{"compound": "tetragonal PdPt3Ni4Ge2Ti2", "space_group": "I4mm", "method": "DFT-PBEsol", "ΔHf [eV per atom]": -0.4}
{"compound": "tetragonal RhPd8", "space_group": "I4/mmm", "method": "PET-OMat-S (machine-learned potential)", "ΔHf [eV per atom]": 0.0}
{"compound": "gamma-Ag2WO4", "space_group": "Fd-3m", "method": "DFT-PBEsol", "ΔHf [eV per atom]": -1.2, "lab value": "Ag2WO4 (phase not stated): formation enthalpy = -221.2 kcal/mol (298 K)"}
{"compound": "beta′-molybdenum trioxide", "method": "DFT-r2SCAN", "ΔHf [eV per atom]": -2.1, "lab value": "MoO3 (Pnma): formation enthalpy = -770 kJ/mol, or -2 eV/atom (298 K)"}
{"compound": "monoclinic Y8ZnAl2", "space_group": "C2/m", "method": "SevenNet-l3i5 (machine-learned potential)", "remark": "doubtful: it relaxed to a cell whose proportions differ from the given one's by over 8%", "ΔHf [eV per atom]": -0.2}
{"compound": "tetragonal CaScPt2Al", "space_group": "I-4m2", "method": "r2SCAN+SOC", "ΔHf [eV per atom]": -1.1}
{"compound": "trigonal La2Pd6Sn", "space_group": "P-3m1", "method": "r2SCAN+D3(BJ)-ATM", "ΔHf [eV per atom]": -0.8}
{"compound": "CdZn3S3Te", "space_group": "Cm", "method": "DFT-HSE06", "ΔHf [eV per atom]": -0.8}
{"compound": "monoclinic In3Se2S2", "space_group": "C2/m", "method": "DFT-HSE06", "remark": "doubtful: it includes the strain energy of another functional's geometry", "ΔHf [eV per atom]": -0.6}
{"compound": "rhombohedral La2Rh3Hg", "space_group": "R-3m", "method": "optB88-vdW", "remark": "doubtful: it includes the strain energy of another functional's geometry", "ΔHf [eV per atom]": -0.7}
{"compound": "InSbS", "space_group": "C2/m", "method": "r2SCAN+D3(BJ)", "ΔHf [eV per atom]": -0.5}
{"compound": "triclinic Ag4In4Se3S5", "space_group": "P1", "method": "WC", "remark": "doubtful: it includes the strain energy of another functional's geometry", "ΔHf [eV per atom]": -0.4}